Ba4Ge3O10 (I4/mmm, tetragonal) (+1.5% uniaxial strain along [110]) was studied in PET-MAD-S 1.6+D3(BJ) (machine-learned potential), where its energy relative to the unstrained structure equals 2.300 meV atom⁻¹ and its tension-positive uniaxial stress equals 3.750 GPa. Within r2SCAN+D3(BJ), In2Si2O7 (C2/m) (+2% uniaxial strain along [001]) is found to have an energy relative to the unstrained structure of 2.311 meV atom⁻¹ and a tension-positive uniaxial stress of 3.168 GPa. Within vdW-DF2, Zn4CdSe5 (R3m, rhombohedral) (-1.5% biaxial strain in the (0001) plane) is found to have an energy relative to the unstrained structure of 3.780 meV atom⁻¹ and an average in-plane stress (tensile positive) of -1.415 GPa. beta-tin (+1.6% biaxial strain in the (100) plane, other dimensions held) was studied in MACE-MPA-0 (machine-learned potential), where its energy relative to the unstrained structure equals 4.349 meV atom⁻¹ and its average in-plane stress (tensile positive) equals 1.470 GPa. Within CHGNet 0.3.0 (machine-learned potential), silicon dioxide (C2, monoclinic) (+1.5% uniaxial strain along [100], other dimensions held) is found to have an energy relative to the unstrained structure of 1.005 meV atom⁻¹ and a tension-positive uniaxial stress of 1.268 GPa. CsFrAt2 (P4/mmm, tetragonal) (+1.6% biaxial strain in the (001) plane, other dimensions held) was studied in PET-MAD-S 1.6 (machine-learned potential), where its energy relative to the unstrained structure equals 1.510 meV atom⁻¹ and its average in-plane stress (tensile positive) equals 0.256 GPa. Within DFT (PBEsol), AlGaP2 (R-3m, rhombohedral) (+3% biaxial strain in the (0001) plane) is found to have an energy relative to the unstrained structure of 18.95 meV atom⁻¹ and an average in-plane stress (tensile positive) of 4.794 GPa. Within PET-MAD-S 1.6 (machine-learned potential), WC-type molybdenum mononitride (P-6m2, hexagonal) (+0.75% shear strain between [1-100] and [11-20]) is found to have an energy relative to the unstrained structure of 0.202 meV atom⁻¹ and a shearing stress of 0.887 GPa. Sc2MgGeO6 (P-3m1, trigonal) (-0.8% biaxial strain in the (0001) plane) was studied in GAM, where its energy relative to the unstrained structure equals 0.265 meV atom⁻¹ and its average in-plane stress (tensile positive) equals -1.301 GPa. CdAg2SiSSe3 (Cm, monoclinic) (+1% biaxial strain in the (001) plane) was studied in SevenNet-0 (machine-learned potential), where its energy relative to the unstrained structure equals 0.574 meV atom⁻¹ and its average in-plane stress (tensile positive) equals 0.355 GPa. Within optB88-vdW, TaLuS4 (C2/c, monoclinic) (+1% uniaxial strain along [001]) is found to have an energy relative to the unstrained structure of 0.722 meV atom⁻¹ and a tension-positive uniaxial stress of 1.276 GPa. MgMoN2 (P63/mmc) (+4.5% biaxial strain in the (10-10) plane, other dimensions held) was studied in rev-vdW-DF2, where its energy relative to the unstrained structure equals 67.39 meV atom⁻¹ and its average in-plane stress (tensile positive) equals 22.44 GPa. NbLaCa2O6 (R3, rhombohedral) (-1% biaxial strain in the (0001) plane) was studied in r2SCAN+rVV10, where its energy relative to the unstrained structure equals 2.291 meV atom⁻¹ and its average in-plane stress (tensile positive) equals -2.583 GPa. TaSrP2O8 (C2/m, monoclinic) (+1% biaxial strain in the (001) plane) was studied in PET-OMAD-S (machine-learned potential), where its energy relative to the unstrained structure equals 1.083 meV atom⁻¹ and its average in-plane stress (tensile positive) equals 1.294 GPa. Within PET-OMAD-S+D3(BJ) (machine-learned potential), 2H-tungsten diselenide (-3% uniaxial strain along [11-20]) is found to have an energy relative to the unstrained structure of 11.25 meV atom⁻¹ and a tension-positive uniaxial stress of -6.470 GPa. Within BEEF-vdW, BeH2 (I-42d) (-1.2% uniaxial strain along [100]) is found to have an energy relative to the unstrained structure of 0.312 meV atom⁻¹ and a tension-positive uniaxial stress of -0.606 GPa. Within DFT (PBEsol), InAuZr (F-43m, cubic) (-0.75% biaxial strain in the (111) plane) is found to have an energy relative to the unstrained structure of 1.847 meV atom⁻¹ and an average in-plane stress (tensile positive) of -1.726 GPa. γ′-Ni3Al (Pm-3m) (+2% uniaxial strain along [001]) was studied in PET-OMat-S (machine-learned potential), where its energy relative to the unstrained structure equals 1.741 meV atom⁻¹ and its tension-positive uniaxial stress equals 2.585 GPa. Within SevenNet-0 (machine-learned potential), GaIn3P2Sb2 (R3m, rhombohedral) (+1.2% biaxial strain in the (0001) plane) is found to have an energy relative to the unstrained structure of 1.841 meV atom⁻¹ and an average in-plane stress (tensile positive) of 0.804 GPa. Within DFT (PBEsol), stannite-type HgCu2GeS4 (+1% biaxial strain in the (110) plane) is found to have an energy relative to the unstrained structure of 1.647 meV atom⁻¹ and an average in-plane stress (tensile positive) of 1.343 GPa. ZnCoZr (Cmcm, orthorhombic) (+0.8% uniaxial strain along [001]) was studied in MACE-MPA-0 (machine-learned potential), where its energy relative to the unstrained structure equals 0.457 meV atom⁻¹ and its tension-positive uniaxial stress equals 1.167 GPa. Within PET-OMat-S (machine-learned potential), SnScIO6 (P312, trigonal) (+1.2% biaxial strain in the (0001) plane) is found to have an energy relative to the unstrained structure of 2.936 meV atom⁻¹ and an average in-plane stress (tensile positive) of 2.643 GPa. Within GFN1-xTB (tight binding), 3R-tungsten disulphide (+2.4% uniaxial strain along [1-100]) (remark: doubtful: it relaxed to a cell whose proportions differ from the given one's by over 8%) is found to have an energy relative to the unstrained structure of 5.650 meV atom⁻¹ and a tension-positive uniaxial stress of 4.348 GPa. MgZnSe2 (P-4m2) (+0.75% shear strain between [100] and [001]) was studied in DFT (r2SCAN), where its energy relative to the unstrained structure equals 0.133 meV atom⁻¹ and its shearing stress equals 0.228 GPa.